Calculated properties

Formula	Symmetry	Functional	Remark	Result
MnFe₄SiB₂	I4/mcm	r2SCAN meta-GGA	-	incompressibility 205 GPa
Li₄FeNbW₂O₁₂	P1	r²SCAN+U	-	incompressibility 122 GPa
TbBiO₂Cl₂	P4/nmm	HSE06 hybrid DFT	4f levels left out	calculated bandgap energy 3.90 eV
GaGe6Te8	R-3	r²SCAN+rVV10	-	modulus of rigidity (G) 11 GPa; tensile modulus 29 GPa
Ti5Nb2O14	Cmmm	HSE06 hybrid DFT	-	calculated bandgap energy 0.00 eV
LiNiSnO₄	Imma	r²SCAN+U	-	largest local moment 1.02 μB; saturation magnetisation μ_0M_s 0.15 T; energy change from FM to the most stable non-FM ordering 4 meV per magnetic atom
Bi₂NiO₆	P4₂/mnm	r²SCAN+rVV10	-	modulus of rigidity (G) 66 GPa; tensile modulus 175 GPa
Zr3CuO	Cmcm	r2SCAN meta-GGA	-	incompressibility 150 GPa